Calculated properties

r²SCAN+rVV10 gives monoclinic OsLa₄Br₄ in C2/c a 4p orbital population per Br atom (occupied states) of 5.3 and an occupied Br 4p band centre relative to the VBM of -5.23 eV.
r²SCAN+rVV10 gives LaSc4Te6 in Cmcm a 5d orbital population per La atom (occupied states) of 1.9, a 4f orbital population per La atom (occupied states) of 0.2, an EF-referenced center of mass of the occupied La 4f partial DOS of -2.43 eV, a 3d orbital population per Sc atom (occupied states) of 1.9, an EF-referenced center of mass of the occupied Sc 3d partial DOS of -2.86 eV and a 5s orbital population per Te atom (occupied states) of 1.7.
DFT-r2SCAN gives monoclinic CuRhS₂O₈ in C2/m a 3d orbital population per Cu atom (occupied states) of 9.6, an EF-referenced center of mass of the occupied Cu 3d partial DOS of -1.36 eV, a 4d orbital population per Rh atom (occupied states) of 7.3, an EF-referenced center of mass of the occupied Rh 4d partial DOS of -2.92 eV, a 3p orbital population per S atom (occupied states) of 1.2 and an EF-referenced center of mass of the occupied S 3p partial DOS of -9.10 eV.
DFT-r2SCAN predicts that tetragonal ZnIrRhNb in I4̄m2 has a 3d orbital population per Zn atom (occupied states) of 9.9 and an EF-referenced center of mass of the occupied Zn 3d partial DOS of -7.43 eV.
DFT-r2SCAN gives orthorhombic Pd₂B in Pnnm a 4d orbital population per Pd atom (occupied states) of 9.1, an EF-referenced center of mass of the occupied Pd 4d partial DOS of -3.65 eV, a 2p orbital population per B atom (occupied states) of 2.3 and an EF-referenced center of mass of the occupied B 2p partial DOS of -4.78 eV.
DFT-r2SCAN gives tetragonal Ga₉ScY₂ in P4/mmm a 4p orbital population per Ga atom (occupied states) of 2.0 and an EF-referenced center of mass of the occupied Ga 4p partial DOS of -3.43 eV.
DFT-r2SCAN gives monoclinic WTiAgO₆ in C2/c a 2p orbital population per O atom (occupied states) of 4.8 and an occupied O 2p band centre relative to the VBM of -3.14 eV.
r²SCAN+rVV10 gives monoclinic Zn₂CdSe₃ in Cc a 4d orbital population per Cd atom (occupied states) of 10, an occupied Cd 4d band centre relative to the VBM of -7.97 eV, a 3d orbital population per Zn atom (occupied states) of 10, an occupied Zn 3d band centre relative to the VBM of -6.36 eV, a 4p orbital population per Se atom (occupied states) of 5.2 and an occupied Se 4p band centre relative to the VBM of -2.36 eV.
r²SCAN+rVV10 predicts that monoclinic AgKSbSe₃ in P2₁/m has a 5p orbital population per Sb atom (occupied states) of 2.4, a 4p orbital population per Se atom (occupied states) of 4.7 and an EF-referenced center of mass of the occupied Se 4p partial DOS of -2.42 eV.
r²SCAN+rVV10 predicts that monoclinic C₉H₇AgN₂ in P2₁ has a 1s orbital population per H atom (occupied states) of 0.7 and an occupied H 1s band centre relative to the VBM of -6.37 eV.
DFT-r2SCAN predicts that monoclinic KAuSe₂O₈ in C2/m has a 3p orbital population per K atom (occupied states) of 6.0, an occupied K 3p band centre relative to the VBM of -10.61 eV, a 5d orbital population per Au atom (occupied states) of 8.8, an occupied Au 5d band centre relative to the VBM of -3.34 eV, a 4p orbital population per Se atom (occupied states) of 1.5 and an occupied Se 4p band centre relative to the VBM of -5.40 eV.
DFT-r2SCAN gives Ru3Ir in Pmm2 a 4d orbital population per Ru atom (occupied states) of 7.1, an EF-referenced center of mass of the occupied Ru 4d partial DOS of -3.39 eV, a 5d orbital population per Ir atom (occupied states) of 7.8 and an EF-referenced center of mass of the occupied Ir 5d partial DOS of -4.14 eV.